Simulation summary

Task: estimate the LC-ωPBE-D3(BJ)/SMD//B3LYP-D4 result for water-induced Si–O bond scission in aqueous Si(OSiH3)2(OCH3)-OSiH3 (a molecular model of SiO2) (3 further explicit waters, in pure water, associative path) (remark: this method missed its lab check).
Answer: Gibbs energy barrier at 25 °C (largest rise from the reactants or any minimum reached first) 84.5 kJ/mol and log10 of the Eyring rate per bond in s⁻¹ (25 °C, in pure water) -2.0

Q: What does r2SCAN+rVV10//rev-vdW-DF2 give for the reaction CH2C(CH2)CH2O* + O* → CH2C(CH)CH2O* + OH* on Ru(10-15) (remark: the same calculation in rev-vdW-DF2 missed its lab check)?
A: The activation barrier from the separately adsorbed reactants is 1.69 eV.

Q: What does transition-state theory with Eckart tunneling on ωB97M-V//ωB97X-D3(BJ) give for the gas-phase reaction SiF4 + HCOOH → SiF3OCHO + HF (remark: this method missed its lab check on rates)?
A: The log10 of the rate constant in cm³ molecule⁻¹ s⁻¹ (100 °C, high-pressure limit) is -21.0, the log10 of the rate constant in cm³ molecule⁻¹ s⁻¹ (200 °C, high-pressure limit) is -19.6, the log10 of the rate constant in cm³ molecule⁻¹ s⁻¹ (300 °C, high-pressure limit) is -18.6 and the log10 of the rate constant in cm³ molecule⁻¹ s⁻¹ (400 °C, high-pressure limit) is -17.9.

Task: estimate the r2SCAN result for the H_i–O_i center in baddeleyite (ZrO2) (charge -1, C1 symmetry, local vibrational mode: the 3rd highest of 3, a bend or wag of H across its bond to O) (remark: may lie within the host's longitudinal optical band).
Answer: share of the mode's kinetic energy (on the defect's H) 0.79 and share of the mode's kinetic energy (on the defect's O) 0.10

Task: estimate the ωB97M-V//ωB97X-D3(BJ) result for gaseous tBuCOOH (name: pivalic acid).
Answer: change in the cation's energy on relaxing from the neutral's geometry -0.33 eV

Task: estimate the HSE06 result for W_Si in 4H-SiC (in its lowest form at each charge) (remark: not checked against measurements).
Answer: lowest principal value of the elastic dipole (positive if it expands the crystal) (charge +1, Fermi level at the valence band top) 2.8 eV, middle principal value of the elastic dipole (positive if it expands the crystal) (charge +1, Fermi level at the valence band top) 10.9 eV and highest principal value of the elastic dipole (positive if it expands the crystal) (charge +1, Fermi level at the valence band top) 14.1 eV

Q: What does r2SCAN+rVV10 give for one H2 molecule in Al2SiO5 with an amorphous structure (at one cell's lowest site, centred 2.68 Å from the nearest atom of the undisturbed glass, closest contact H to O 2.50 Å) (remark: not checked against measurements; a learned potential made the glass)?
A: The solution energy (from the free gas, negative if bound) is -0.13 eV and the zero-point correction to the solution energy is 0.10 eV.

Q: What does ωB97X-D3(BJ) give for gaseous FeCpH (name: (cyclopentadienyl)hydridoiron)?
A: The shortest Fe-C distance (center to ligand) is 2.231 Å, the longest Fe-C distance (center to ligand) is 2.309 Å, the Fe-H distance (center to ligand) is 1.624 Å and the Cp-Fe-H angle is 178 degrees.

Q: What does HSE06 give for a vacancy of W beside a vacancy of S in free-standing monolayer 2H-WS2 (remark: such values missed their lab check)?
A: The transition level above valence band (+1/0) is -0.10 eV, the transition level below conduction band (+1/0) is 2.47 eV, the transition level relative to the vacuum level (+1/0) is -6.22 eV, the transition level above valence band (0/-1) is 1.39 eV, the transition level below conduction band (0/-1) is 0.97 eV and the transition level relative to the vacuum level (0/-1) is -4.72 eV.

Task: estimate the r2SCAN+rVV10 result for the reaction Si-O + H2 → Si-H + H-O of one molecule with one Si-O bond in organosilicate glass (SiCOH) with CH2 as a quarter of its bridges (modelled as Si32C16O48H32) (at one 1.63 Å bond picked as typical, with the attacked Si bonded to 4 O, and the leaving O to 2 Si at an angle of 144° to the bond, at the transition state) (remark: the glass is a bond-switching model).
Answer: imaginary wavenumber with the rest of the glass held still 607 cm-1, distance from the attacked Si to the leaving O 1.84 Å, distance from the attacked Si to the molecule's attacking H 1.68 Å, distance from the molecule's attacking H to the transferred H 1.28 Å and distance from the leaving O to the transferred H 1.05 Å

Q: What does rev-vdW-DF2 give for N(CH3)2 on the Si/Ti-terminated (0001) surface of Ti5Si3 (remark: the program warned about an electronic state)?
A: The net Bader charge on the adsorbate is -0.66 e, the work function change on adsorption (one adsorbate per 1.44 nm²) is -0.60 eV and the highest harmonic wavenumber of the adsorbate is 2961 cm-1.

Task: estimate the DD-PBE0 result for interstitial O in amorphous In-Ga oxide (In:Ga = 1:5) (at a site where it rests at charge 0 as a peroxide ion, with O bonded to Ga at 1.97 Å, Ga at 2.01 Å, and O bonded to Ga at 1.92 Å, Ga at 2.02 Å) (remark: a learned potential made the glass; not checked against measurements, and a related check on crystals missed; a single hole may be bound too weakly; one site in one model).
Answer: transition level below conduction band (0/-1) 1.05 eV, transition level below conduction band (-1/-2) 2.56 eV, transition level above valence band (0/-1) 3.17 eV and transition level above valence band (-1/-2) 1.67 eV

Task: estimate the HSE06 on r2SCAN geometries result for an O atom (bonded to 1 In, 1 Ga and 1 Zn; 2.55 Å from the defect) at interstitial H (charge -1; as H on metal; nearest metals Ga at 1.6 Å, Zn at 2.3 Å, Zn at 2.5 Å, In at 3.1 Å and Ga at 3.1 Å) in amorphous InGaZnO4 (cooled at 270 K/ps) (remark: such values missed their lab check; a learned potential made the glass; usually not the lowest form at this charge; the sign means little, as η is near 1).
Answer: quadrupole coupling C_Q of ¹⁷O -3.92 MHz

Q: What does rev-vdW-DF2//r2SCAN+rVV10 give for the reaction HF(g) → HF(surface, split or whole) on HF-dosed fluorinated α-Al2O3(0001), 15.3 bridging F/nm² before dosing and 5.8 HF/nm² adsorbed (1.37 nm² cell) (remark: not checked against measurements; a rebuilt layer, which a real surface needn't reach)?
A: The mean reaction energy (from zero up to this coverage) is -0.64 eV and the mean reaction energy (from 4.4 per nm² up to this coverage) is -0.77 eV.

Q: What does r2SCAN give for a copper substitutional on boron in hafnium diboride (HfB2) in P6/mmm, No. 191 (element-rich limits at μ_i = μ_i(pure element) or where a vacancy formation energy reaches zero, other compounds neglected) (remark: not checked against measurements; may not be converged with the cell's size)?
A: The solution energy (Hf-rich, Cu from bulk Cu) is 0.79 eV and the solution energy (B-rich, Cu from bulk Cu) is 2.40 eV.

Task: estimate the B2GP-PLYP-D3(BJ)//ωB97X-D3(BJ) result for the gas-phase ion-pair formation e⁻ + InCl2(NMe2) → InCl(NMe2)⁺ (as loosely held pieces) + Cl⁻ + e⁻ (remark: not checked against measurements).
Answer: thermochemical threshold energy at 0 K 5.41 eV